Computed values

compound & symmetry & system & method & remark & result \\
\hline
Co$_2$PtNi$_3$ & Amm2 & (010) facet, 5.1 Å slab & hybrid DFT (HSE06) & - & computed bandgap 0.00 eV \\
In2GaAlP4 & Pm & neutral P interstitial, 32-atom cell, from the pure elements & hybrid DFT (HSE06) & doubtful: it includes the strain energy of another functional's geometry & formation enthalpy 3.61 eV \\
SrIr$_2$O$_6$ & P-31m & - & rev-vdW-DF2 & - & computed bandgap 0.00 eV \\
SrInAlGe$_2$ & P3m1 & Tl$_\text{Al}$, site fraction 1/9 & rev-vdW-DF2 & - & DOS near E$_F$ (about ±0.4 eV) 0.157 states/eV per atom \\
CaYPt4Sn2 & P-6m2 & - & PET-MAD-S 1.6 (machine-learned potential) & - & lowest zone-center optical phonon frequency (negative if imaginary) 52.62 cm⁻¹ \\
Hf$_4$Zr$_3$Ti & Pmn2$_1$ & Nb$_\text{Zr}$ (site 1 of 2), site fraction 1/12 & DFT (PBEsol) & - & substitution energy E$_{sub}$ 0.54 eV \\
LaCuO3 & R-3c & P substituting for Cu, 1 in 8 & r2SCAN+SOC & - & DOS near E$_F$ (about ±0.4 eV) 0.260 states/eV per atom \\
CuAlSeTe & I212121 & neutral Cu vacancy, 32-atom cell, from the pure elements & hybrid DFT (HSE06) & doubtful: it includes the strain energy of another functional's geometry & formation enthalpy 1.21 eV \\
Sc$_2$In$_3$ & P4/m & neutral V$_\text{In}$ (next to 8 In and 4 Sc), periodic cell with 30 atoms & hybrid DFT (HSE06) & - & DOS near E$_F$ (about ±0.4 eV) 0.483 states/eV per atom \\
Zr6PdBi2 & P31m & neutral Zr vacancy (14-fold site), 27-atom cell, from the pure elements & BEEF-vdW & doubtful: it includes the strain energy of another functional's geometry & formation enthalpy 2.09 eV \\
In$_2$Al$_4$Te$_5$Se & Cm & - & DFT-LDA & - & m$_e$* 0.26 m0 \\
RbAu$_3$Si & R3m & - & DFT (r2SCAN) & - & lowest zone-center optical phonon frequency (negative if imaginary) 44.65 cm⁻¹ \\
Ga2Al3As3Sb2 & I-4m2 & - & hybrid DFT (HSE06) & - & computed bandgap 1.49 eV \\
GaAl4N5 & I-4 & (100) surface, 7.0 Å film & TASK & - & E$_{vac}$ − E$_{CBM}$ 4.16 eV \\
CdHg$_3$S$_2$TeSe & Imm2 & - & Stillinger-Weber (force field) & - & volume per atom 27.8 Å^3/atom \\
Hf5N4 & I4/m & (100) surface, 10.6 Å film & BLYP & - & DOS near E$_F$ (about ±0.2 eV) 0.480 states/eV per atom \\